Calculated properties

HfTiSi4 [C2/m], (001) surface, 6.4 Å film by DFT (PBEsol) → nearest-neighbor distance averaged over all atoms 2.471 Å, geometric slab thickness excluding atomic radii 5.425 Å, shortest interatomic distance d_min 2.352 Å
rhombohedral SnGeSeTe [#160] by DFT (PBE) (remark: doubtful: it includes the strain energy of another functional's geometry) → formation enthalpy -0.24 eV/atom
trigonal Ti3Pt3Ge2Si [#156] by DFT (PBEsol) → computed E_gap 0.85 eV
Nb2MoReS8 [Pmm2], neutral Mo-on-Nb antisite (site 1 of 2), 24-atom cell, from the pure elements by r²SCAN+D3(BJ) → formation enthalpy 0.55 eV
tetragonal ordered Ge0.5Si0.5C [#115] by DFT (r2SCAN) → lattice constant a 3.156 Å, cell parameter along the c axis 4.457 Å
tetragonal SrCa2F6 [#139] by DFT-LDA (remark: doubtful: it includes the strain energy of another functional's geometry) → formation enthalpy -4.22 eV/atom
In2Ga2AlAs5 [R3m], neutral In-on-As antisite (next to 1 Al and 3 In), 40-atom cell by PBE+D3(BJ) → maximum atom-resolved spin moment 0.000 μ_B
rhombohedral Pb4SnSe4Te [#160], (11-20) face, film thickness 4.3 Å by DFT (PBEsol) → electron affinity (EA) 3.38 eV
monoclinic CuInF4 [#12], (100) face, film thickness 13.7 Å by DFT (PBEsol) → computed E_gap 0.00 eV
monoclinic B4N3P [#8], (010) face, film thickness 5.2 Å by DFT (PBEsol) → surface formation energy 1.01 J/m²
trigonal Mg2AsI [#156], substitutional aluminum on the magnesium site (Al(Mg)) (3-fold site), ε_biaxial = -0.75%, strain plane (0001) in the ordered-cell basis, doping level 1/18 by DFT (PBEsol) → lattice constant a 4.390 Å, cell parameter along the c axis 7.431 Å, average bond length at the dopant site (3 nearest neighbors) 2.422 Å, change in average atomic volume 0.252 %
ZrSnSe4 [P2/m] by DFT-LDA (remark: without LO-TO splitting) → top zone-centre optical mode 244 cm-1
TiSSe, sheet by hybrid DFT (HSE06) → work function φ 5.27 eV
PdSe2 [Pa-3], Sb substituting for Se, 1 in 16 by DFT (r2SCAN) → lattice constant a 6.258 Å, average bond length at the dopant site (4 nearest neighbors) 2.632 Å, change in average atomic volume 0.973 %
tetragonal scheelite BiVO4, (001) face, film thickness 5.8 Å by DFT (r2SCAN) → electron affinity (EA) 4.60 eV
monoclinic ordered Mg0.75Zn0.25O [#12], neutral magnesium-site vacancy (V(Mg)) (site 1 of 2), periodic cell with 32 atoms by DFT (PBEsol) → total magnetic moment per cell 1.99 μ_B, maximum atom-resolved spin moment 0.195 μ_B
Ti3S5Se, neutral titanium-site vacancy (V(Ti)) (next to 6 S) in a sheet, 27-site supercell, all Δμ = 0 relative to the elemental phases by PET-OMat-S (machine-learned potential) → formation enthalpy 5.57 eV
cubic Mo6PtAl [#200], substitutional indium on the aluminum site (In(Al)), 1 in every 4 substituted by DFT (PBEsol) → density of electronic states g(E) within roughly 0.4 eV on either side of the Fermi level 0.661 states/eV per atom
hexagonal LaCl3, (0001) face, film thickness 8.7 Å by PET-OMat-S+D3(BJ) (machine-learned potential) → surface formation energy 0.46 J/m²
orthorhombic Ni2AlBi [#31] by PET-OMat-S (machine-learned potential) → minimum optical phonon frequency ω_min at the Γ point (imaginary modes negative) 80.07 cm-1
CuPt-ordered In0.5Ga0.5As, substitutional phosphorus on the arsenic site (P(As)) (next to 1 Ga and 3 In), 1 in every 14 substituted by MACE-MPA-0 (machine-learned potential) → substitutional energy -0.16 eV
rhombohedral LaOF, (0001) face, film thickness 6.7 Å by PBEsol+D3(BJ) → surface formation energy 1.29 J/m²
monoclinic Hf2SSeTe2 [#8], nanosheet, number of layers: 4 by PBE+D3(BJ) → work function φ 4.85 eV
monoclinic HfWO5 [#5], neutral oxygen-site vacancy (V(O)) (next to 2 W), 28-site supercell, all Δμ = 0 relative to the elemental phases by DFT (r2SCAN) → formation enthalpy 5.81 eV
thortveitite-type Mg2As2O7 [#12], (110) face, film thickness 5.1 Å by DFT (PBEsol) → valence band maximum below the vacuum level 7.68 eV
vacancy-ordered double perovskite Rb2PdCl6 by HSEsol → computed E_gap 2.32 eV
tetragonal TaSiAs [#129], neutral silicon-site vacancy (V(Si)), 24-site supercell, all Δμ = 0 relative to the elemental phases by DFT (PBE) (remark: doubtful: it includes the strain energy of another functional's geometry) → formation enthalpy 1.97 eV
orthorhombic ZrSi2 [#70], (110) face, film thickness 11.0 Å by DFT (PBEsol) (remark: doubtful: it includes the strain energy of another functional's geometry) → surface formation energy 2.28 J/m²
beta-Y2Si2O7 [#12], (110) face, film thickness 10.8 Å by vdW-DF-cx (remark: doubtful: it includes the strain energy of another functional's geometry) → surface formation energy 1.28 J/m²
cubic ordered Ge0.5Sn2.5N4 [#216], neutral nitrogen-site vacancy (V(N)) (next to 4 Sn), 28-site supercell, all Δμ = 0 relative to the elemental phases by SevenNet-0 (machine-learned potential) → formation enthalpy 0.92 eV
trigonal Zn3SSe2 [#156], (11-20) face, film thickness 6.0 Å by PBE+D4 → valence band maximum below the vacuum level 5.81 eV
Hf2ZrC3 [Immm], (001) surface, 9.8 Å film by DFT-LDA → surface formation energy 4.09 J/m²